Simulation summary

V_Al near the Al0.25Ga0.75N/GaN(0001) interface, with the Al0.25Ga0.75N pseudomorphic, 1.6 Å into the Al0.25Ga0.75N from interface 1, the Ga face, (0001), of GaN against Al0.25Ga0.75N, at a site bonded to 4 N, Fermi level at the VBM of GaN, against fcc Al by HISS (remark: one site in one model; a broken-symmetry spin state; a hybrid's energy for a metal is a doubtful reference; not checked against measurements) => ΔEf, charge state +1 8.59 eV
Hf0.5Zr0.5O2 (polar orthorhombic, No. 29) doped with Y and Ta on 6.25% and 6.25% of the cation sites respectively, ε = -2% (biaxial), (001) film, Hf14Zr14Y2Ta2O64 SQS supercell, uniform P reversal, oxygen moving across the cation planes via a Pbcm structure by LDA (remark: the same calculation in r2SCAN+rVV10 missed its lab check; real films switch at far lower fields) => intrinsic coercive field from the maximum slope of the switching path, forward 20.5 MV/cm, intrinsic coercive field from the maximum slope of the switching path, backward 21.0 MV/cm
non-crystalline SiO2 with 1 mol of OH per 6 mol of Si (simulation cell Si36O75H6), reaction Si-O + H2S → Si-SH + H-O of one molecule with one Si-O bond, a single 1.61 Å bond, picked for its low product energy, between the attacked Si (bound to 4 O) and the leaving O (bound to 2 Si, bond angle 141°) by PBE0-D3(BJ) on r2SCAN+rVV10 geometries (remark: the same calculation in r2SCAN+rVV10 missed its lab check on reaction energies; the glass is a bond-switching model) => ΔE_rxn (vs. free molecule + empty glass, negative = favourable) 0.10 eV
disilicon dinitride oxide, oxygen recoil atom, sinoite phase, lattice parameters c < b < a, knock-on atom bound to 2 Si, supercell of 200 atoms at 0 K, launched in the [-0.15 1 0.99] direction, 64° from head-on toward a bonded neighbour, O atom 3.3 Å ahead and 0.7 Å off the launch line by r2SCAN molecular dynamics (remark: this method missed its lab check in oxides; from the kinematics of one head-on collision with a free atom) => lowest Xe ion impact energy that can deliver the threshold recoil for any residual damage 38.7 eV, electron beam energy threshold for any lasting displacement damage 99.7 keV